Calculated properties

BaSr2Cd3O6 (C2) / DFT (PBEsol) / electron effective mass 0.36 m0
AuCuRb2Se2 (No. 12) / DFT (PBEsol) / Debye temperature from elastic constants 122.8 K
AgBa2CoN2 (No. 47) / PBEsol+DMFT / maximum long-time d-shell magnetic moment in the paramagnetic phase 1.726 μB / highest instantaneous on-site magnetic moment of the d electrons 1.981 μB
Cs3KRb2Te6 (No. 44) / SevenNet-l3i5 (machine-learned potential) (remark: doubtful: it relaxed to a cell whose proportions differ from the given one's by over 8%; without LO-TO splitting) / top zone-centre optical mode 185 1/cm
Ag4Al5Ni (No. 156), (0001)-plane biaxial strain: -2% / PET-OMat-S (machine-learned potential) / atomic volume 15.7 Å³ per atom
B2 RuTi, under uniaxial strain of -0.75% in the [111] direction / r2SCAN meta-GGA / N(E) within ~0.2 eV of EF 0.222 states/eV per atom / mean carrier speed at the Fermi energy 7.474 10⁵ m/s / energy relative to the unstrained structure 0.759 meV atom⁻¹ / stress along the uniaxial loading direction (positive for tension) -1.882 GPa
BaTa4C6 (P4/mmm), +2% uniaxial strain along [110] / r2SCAN meta-GGA / average strain perpendicular to the loading direction -0.856 %
ordered Rb2Zr0.5Ti0.5Sb2 (No. 23) / r2SCAN meta-GGA / B0 17 GPa
ordered Hg0.375Cd0.625S0.875Se0.125 (No. 156) / PBE0@PBE / calculated direct band gap 1.596 eV
Cl2HK (No. 166), using the KHBr2 cell parameters / AM05 / B0 3 GPa
N5TiV2Zr2 (No. 160), under uniaxial strain of -1.5% in the [0001] direction / r2SCAN meta-GGA / N(E) within ~0.2 eV of EF 0.505 states/eV per atom / energy relative to the unstrained structure 2.295 meV atom⁻¹ / stress along the uniaxial loading direction (positive for tension) -4.861 GPa
AlCu3Te4 (No. 121), under uniaxial strain of +1% in the [001] direction / r2SCAN meta-GGA / N(E) within ~0.2 eV of EF 0.601 states/eV per atom